DFT results

CH2NC* → CH2* + CN* over Ni-terminated δ-Ni2Si (100) (b < a < c) / RPBE//rev-vdW-DF2 / Ea from the adsorbed reactant: 0.82 eV
ruthenium monoaluminide (Pm-3m), Ge diffusion by exchange with a vacancy, substitutional on the Al site, paired with V_Al / optB86b-vdW on r²SCAN geometries (remark: the same calculation in r2SCAN missed its lab check; a structure wasn't relaxed in its final electronic state; an upper bound; the vacancy wasn't relaxed in its final electronic state) / activation energy for diffusion with a frozen-in vacancy concentration: 2.88 eV
OH-terminated amorphous SiO2 (4.1 OH nm⁻²), reaction WF6 → WF5* + F* at a full inhibitor layer of acetic acid (bound by AcOH + OH* → C2H3O2* + H2O; 3.4 per nm²), in-plane cell area 1.45 nm² / r²SCAN+rVV10 (remark: not checked against measurements; one patch of a glass that a learned potential made; the slab has a lower form) / apparent barrier (transition state vs. separated reactants): 0.61 eV / Ea from the adsorbed state: 1.06 eV / change in transition-state energy due to the inhibitor (inhibited − uninhibited, most favorable site on each): 0.33 eV
ZnCl2 adsorbed on hydroxylated wurtzite ZnO(0001), with 5.6 bridging OH per nm², coverage 0.92 per nm², intact / ωB97M-V//r²SCAN+rVV10 (remark: not checked against measurements; the slab has an unscreened polarization field; a bond of the surface opens) / electronic adsorption energy ΔE_ads, exothermic negative: -2.77 eV
exchange reaction WOF4(g) + Si2H6(g) → WH(O)F3(g) + SiH3SiH2F(g) / ωB97X-D3(BJ) / 298 K reaction entropy at 1 bar: 32.0 J/(mol K) / zero-point energy correction to the reaction enthalpy: 2.2 kJ/mol
magnesium-doped ZrO2, antipolar orthorhombic phase (Pbca), 3.12% of cation sites doped, 1.56% of oxygen sites vacant as compensation, epitaxially strained to the (001) plane of the polar phase at -2% biaxial strain, in its own lowest-energy orientation, single Zr31MgO63 SQS / r²SCAN+rVV10 / mean qB(Mg): 1.77 e / mean qB(Zr): 2.69 e / mean qB(O): -1.35 e
aqueous conversion of [Cu(C3H3NS)(H2O)3]⁺ (distorted tetrahedral, singlet, ligand bound by 1 ring N) to [Cu(C3H3NS)(H2O)2]⁺ (T-shaped, singlet, ligand bound by 1 ring N), balanced by liquid water; ligand, in any protonation state: thiazole / PBE0-D3(BJ)/SMD//B3LYP-D4 with no outer waters (remark: not checked against measurements) / standard Gibbs energy change at 25 °C: -8.3 kJ/mol
pristine Ru(0001), tetrakis(ethylmethylamido)hafnium adsorbed on a full inhibitor layer of butanal (bound by butanal → C4H7O* + ½ H2; 3.8 per nm²), in-plane cell area 1.57 nm² / r²SCAN+rVV10 (remark: not checked against measurements) / molecular adsorption energy (negative if bound): -0.84 eV